Simulation summary

crystal & case & theory & remark & result \\
\hline
the D023 Al3Zr(114) / 7.7 O atoms per nm² / D023 Al3Zr(114) junction & listed from the bottom up, close-packed rows parallel, the two leads aligned & PBEsol + Landauer transport & the same calculation in r2SCAN missed its lab check on sharp joins of pure metals; an idealized interface & AR 2.55 fΩ m²; average electron reflection coefficient 49.6 %; areal Landauer conductance 0.1948 ×10¹⁵ S/m² \\
asymmetric 21.8° grain boundary (1 -5 3)/(1 -17 5) (Σ21) in fcc Al & - & r²SCAN + Landauer transport & this method missed its lab check & AR 0.321 fΩ m²; average reflection probability R for electrons incident from the (1 -5 3) grain 30.6 %; average reflection probability R for electrons incident from the (1 -17 5) grain 32.1 %; areal Landauer conductance 0.9761 ×10¹⁵ S/m² \\
fcc Rh(111)/hcp Ru(0001)/fcc Rh(111) junction with 7 atomic layers of Ru & listed from the bottom up, strained by up to 0.4%, close-packed rows parallel, the two leads twinned & PBEsol + Landauer transport & the same calculation in r2SCAN missed its lab check on sharp joins of pure metals; an idealized interface & AR 0.507 fΩ m²; average electron reflection coefficient 52.8 %; areal Landauer conductance 1.041 ×10¹⁵ S/m² \\
the (31-44) twin boundary in hcp Zr & - & PBEsol + Landauer transport & the same calculation in r2SCAN missed its lab check; a lower structure may exist; may depend on the cell's size & AR 2.79 fΩ m²; average electron reflection coefficient 60.5 %; areal Landauer conductance 0.2165 ×10¹⁵ S/m² \\